DFT results

- an O vacancy near the interface of orthorhombic HfO2(100) on amorphous SiO2, 5.0 Å into the amorphous SiO2 from interface 1, total charge 0, reaction: Si-Si + a free H atom → Si• + H-Si, or a bridge of H: LC-ωPBE (remark: one path at one site in one model; an end point may not be fully relaxed; may include a change elsewhere in the stack; the path dips below its end; not checked against measurements) final-state energy relative to the neutral site and a free H atom -1.20 eV